HfZrO4 [Pc], C on O's site next to Y on Zr's site, polar orthorhombic phase, Hf and Zr in alternate (001) planes, charge 0, spin 1/2, on the O site with 2 Hf and 1 Zr at a mean 2.11 Å, about C1 symmetry, nucleus: Zr with 7 O at 2.00 to 2.27 Å and 1 C at 2.73 Å, 2.73 Å from the atom with the most spin / r2SCAN on HSE06 geometries (remark: this charge is never the stable one; the isotropic part lacks core polarization; in a test radical the isotropic part was over 25% off the all-electron value) / axial hyperfine parameter b of ⁹¹Zr (defined by A∥ = a + 2b) -0.96 MHz